Fe(IO3)3 [P63]; r²SCAN; rms displacement at 298 K (Fe, c) 0.108 Å; rms displacement at 298 K (Fe, perpendicular to c) 0.092 Å; rms displacement at 298 K (I, c) 0.105 Å; rms displacement at 298 K (I, perpendicular to c) 0.100 Å; rms displacement at 298 K (O, c) 0.134 Å; rms displacement at 298 K (O, perpendicular to c) 0.121 Å
GeSi<sub>2</sub>Se<sub>6</sub> [C2/c, No. 15]; r²SCAN+rVV10; rms displacement at 298 K (Se, a) 0.121 Å; rms displacement at 298 K (Se, b) 0.124 Å; rms displacement at 298 K (Se, c) 0.120 Å
lanthanum manganese tin sulfide La<sub>6</sub>MnSn<sub>2</sub>S<sub>14</sub> [P3, No. 143]; r²SCAN; rms displacement at 298 K (S, c) 0.103 Å; rms displacement at 298 K (S, perpendicular to c) 0.098 Å
calcium zirconate (CaZrO<sub>3</sub>) [R3c, No. 161]; r²SCAN; rms displacement at 298 K (Ca, c) 0.088 Å; rms displacement at 298 K (Ca, perpendicular to c) 0.077 Å; rms displacement at 298 K (Zr, c) 0.061 Å; rms displacement at 298 K (Zr, perpendicular to c) 0.058 Å; rms displacement at 298 K (O, c) 0.086 Å; rms displacement at 298 K (O, perpendicular to c) 0.079 Å
magnesium zinc palladium fluoride MgZnPdF<sub>6</sub> [P-31c, No. 163]; r²SCAN; rms displacement at 298 K (Mg, c) 0.097 Å; rms displacement at 298 K (Mg, perpendicular to c) 0.080 Å; rms displacement at 298 K (Zn, c) 0.102 Å; rms displacement at 298 K (Zn, perpendicular to c) 0.080 Å; rms displacement at 298 K (Pd, c) 0.074 Å; rms displacement at 298 K (Pd, perpendicular to c) 0.076 Å
Na14Mn2O9 [P-3]; r²SCAN+U; rms displacement at 298 K (Na, c) 0.109 Å; rms displacement at 298 K (Na, perpendicular to c) 0.109 Å; rms displacement at 298 K (Mn, c) 0.089 Å; rms displacement at 298 K (Mn, perpendicular to c) 0.085 Å; rms displacement at 298 K (O, c) 0.094 Å; rms displacement at 298 K (O, perpendicular to c) 0.094 Å
indium selenide In<sub>2</sub>Se<sub>5</sub> [I4/m, No. 87]; r²SCAN+rVV10; rms displacement at 298 K (In, c) 0.094 Å; rms displacement at 298 K (In, perpendicular to c) 0.148 Å; rms displacement at 298 K (Se, c) 0.118 Å; rms displacement at 298 K (Se, perpendicular to c) 0.126 Å
silver cobalt indium fluoride AgCoInF<sub>6</sub> [P-31c, No. 163]; r²SCAN+U; rms displacement at 298 K (F, c) 0.167 Å; rms displacement at 298 K (F, perpendicular to c) 0.140 Å
Sr<sub>2</sub>SnS<sub>3</sub>F<sub>2</sub> [Pnma, No. 62]; r²SCAN; rms displacement at 298 K (Sr, a) 0.093 Å; rms displacement at 298 K (Sr, b) 0.100 Å; rms displacement at 298 K (Sr, c) 0.092 Å; rms displacement at 298 K (Sn, a) 0.098 Å; rms displacement at 298 K (Sn, b) 0.084 Å; rms displacement at 298 K (Sn, c) 0.105 Å
CoSF [P2/m]; r²SCAN; rms displacement at 298 K (F, a) 0.097 Å; rms displacement at 298 K (F, b) 0.097 Å; rms displacement at 298 K (F, c) 0.096 Å
barium aluminum oxide BaAl<sub>4</sub>O<sub>7</sub> [Pnma, No. 62]; r²SCAN; rms displacement at 298 K (O, a) 0.104 Å; rms displacement at 298 K (O, b) 0.093 Å; rms displacement at 298 K (O, c) 0.104 Å
ordered CaHf<sub>0.5</sub>Ti<sub>0.5</sub>O<sub>3</sub> [P2<sub>1</sub>/c, No. 14]; r²SCAN; rms displacement at 298 K (Ti, a) 0.062 Å; rms displacement at 298 K (Ti, b) 0.061 Å; rms displacement at 298 K (Ti, c) 0.061 Å; rms displacement at 298 K (O, a) 0.078 Å; rms displacement at 298 K (O, b) 0.079 Å; rms displacement at 298 K (O, c) 0.080 Å
nickel gallium chloride NiGa<sub>2</sub>Cl<sub>8</sub> [C2/c, No. 15]; r²SCAN+U+rVV10; rms displacement at 298 K (Cl, a) 0.161 Å; rms displacement at 298 K (Cl, b) 0.170 Å; rms displacement at 298 K (Cl, c) 0.142 Å
Cu2MnGaSe4 [I-4]; r²SCAN; rms displacement at 298 K (Cu, c) 0.125 Å; rms displacement at 298 K (Cu, perpendicular to c) 0.127 Å; rms displacement at 298 K (Mn, c) 0.112 Å; rms displacement at 298 K (Mn, perpendicular to c) 0.118 Å; rms displacement at 298 K (Ga, c) 0.108 Å; rms displacement at 298 K (Ga, perpendicular to c) 0.108 Å
titanium vanadium selenide TiV<sub>2</sub>Se<sub>4</sub> [C2/m, No. 12]; r²SCAN; rms displacement at 298 K (Ti, a) 0.084 Å; rms displacement at 298 K (Ti, b) 0.089 Å; rms displacement at 298 K (Ti, c) 0.081 Å; rms displacement at 298 K (V, a) 0.086 Å; rms displacement at 298 K (V, b) 0.081 Å; rms displacement at 298 K (V, c) 0.091 Å
rubidium zinc hydride Rb<sub>2</sub>ZnH<sub>4</sub> [Pnma, No. 62]; r²SCAN; rms displacement at 298 K (Rb, a) 0.160 Å; rms displacement at 298 K (Rb, b) 0.156 Å; rms displacement at 298 K (Rb, c) 0.157 Å; rms displacement at 298 K (Zn, a) 0.139 Å; rms displacement at 298 K (Zn, b) 0.134 Å; rms displacement at 298 K (Zn, c) 0.133 Å
silver magnesium platinum oxide Ag<sub>3</sub>Mg<sub>2</sub>PtO<sub>6</sub> [C2/m, No. 12]; r²SCAN; rms displacement at 298 K (Ag, a) 0.103 Å; rms displacement at 298 K (Ag, b) 0.103 Å; rms displacement at 298 K (Ag, c) 0.070 Å; rms displacement at 298 K (Mg, a) 0.075 Å; rms displacement at 298 K (Mg, b) 0.074 Å; rms displacement at 298 K (Mg, c) 0.082 Å
NH<sub>4</sub>(HF)<sub>4</sub>F [I4<sub>1</sub>/a, No. 88]; r²SCAN+rVV10; rms displacement at 298 K (N, c) 0.184 Å; rms displacement at 298 K (N, perpendicular to c) 0.179 Å; rms displacement at 298 K (H, c) 0.232 Å; rms displacement at 298 K (H, perpendicular to c) 0.225 Å; rms displacement at 298 K (F, c) 0.208 Å; rms displacement at 298 K (F, perpendicular to c) 0.207 Å
titanium iron antimonide Ti<sub>2</sub>Fe<sub>3</sub>Sb<sub>2</sub> [R3m, No. 160]; r²SCAN; rms displacement at 298 K (Ti, c) 0.069 Å; rms displacement at 298 K (Ti, perpendicular to c) 0.068 Å; rms displacement at 298 K (Fe, c) 0.067 Å; rms displacement at 298 K (Fe, perpendicular to c) 0.065 Å; rms displacement at 298 K (Sb, c) 0.064 Å; rms displacement at 298 K (Sb, perpendicular to c) 0.063 Å
magnesium telluride (MgTe) [R-3m, No. 166]; r²SCAN+rVV10; rms displacement at 298 K (Mg, c) 0.155 Å; rms displacement at 298 K (Mg, perpendicular to c) 0.139 Å; rms displacement at 298 K (Te, c) 0.141 Å; rms displacement at 298 K (Te, perpendicular to c) 0.134 Å
strontium orthotitanate (Sr<sub>2</sub>TiO<sub>4</sub>) [P2<sub>1</sub>/c, No. 14]; r²SCAN; rms displacement at 298 K (Sr, a) 0.093 Å; rms displacement at 298 K (Sr, b) 0.083 Å; rms displacement at 298 K (Sr, c) 0.091 Å; rms displacement at 298 K (Ti, a) 0.074 Å; rms displacement at 298 K (Ti, b) 0.069 Å; rms displacement at 298 K (Ti, c) 0.077 Å
Cs<sub>2</sub>Gd<sub>6</sub>N<sub>2</sub>Te<sub>7</sub> [C2/m, No. 12]; r²SCAN+rVV10; rms displacement at 298 K (N, a) 0.094 Å; rms displacement at 298 K (N, b) 0.101 Å; rms displacement at 298 K (N, c) 0.092 Å; rms displacement at 298 K (Te, a) 0.118 Å; rms displacement at 298 K (Te, b) 0.101 Å; rms displacement at 298 K (Te, c) 0.122 Å
HgGeTe [P3m1, No. 156]; r²SCAN+rVV10; rms displacement at 298 K (Hg, c) 0.133 Å; rms displacement at 298 K (Hg, perpendicular to c) 0.149 Å; rms displacement at 298 K (Ge, c) 0.142 Å; rms displacement at 298 K (Ge, perpendicular to c) 0.130 Å; rms displacement at 298 K (Te, c) 0.135 Å; rms displacement at 298 K (Te, perpendicular to c) 0.114 Å
ordered Hg<sub>0.5</sub>Zn<sub>0.5</sub>Te [Pna2<sub>1</sub>, No. 33]; r²SCAN+rVV10; rms displacement at 298 K (Te, a) 0.129 Å; rms displacement at 298 K (Te, b) 0.127 Å; rms displacement at 298 K (Te, c) 0.125 Å